DFT results

MgAl10O16 (space group R3m) by diffusion Monte Carlo on cohesion (with LDA's fixed nodes) → DMC cohesive energy 6.34 eV atom⁻¹
LiAlH4 (space group P21/c) by diffusion Monte Carlo on cohesion (with LDA's fixed nodes) → DMC cohesive energy 2.66 eV atom⁻¹
Na2CN2 (space group C2/m) by diffusion Monte Carlo on cohesion (with LDA's fixed nodes) → DMC cohesive energy 4.44 eV atom⁻¹
BN (space group F-43m) by diffusion Monte Carlo on cohesion (with LDA's fixed nodes) → DMC cohesive energy 6.83 eV atom⁻¹; vs lab value: cohesive energy = 6.8 eV per atom (zincblende)
ClF5 (space group Cmc21) by diffusion Monte Carlo on cohesion (with LDA's fixed nodes) → DMC cohesive energy 1.31 eV atom⁻¹
ScZr3O3N3 (space group R-3) by diffusion Monte Carlo on cohesion (with LDA's fixed nodes) → DMC cohesive energy 7.20 eV atom⁻¹
BaMgO2 (space group P3121) by diffusion Monte Carlo on cohesion (with LDA's fixed nodes) → DMC cohesive energy 5.01 eV atom⁻¹
Al2CO (space group I-42d) by diffusion Monte Carlo on cohesion (with LDA's fixed nodes) → DMC cohesive energy 5.77 eV atom⁻¹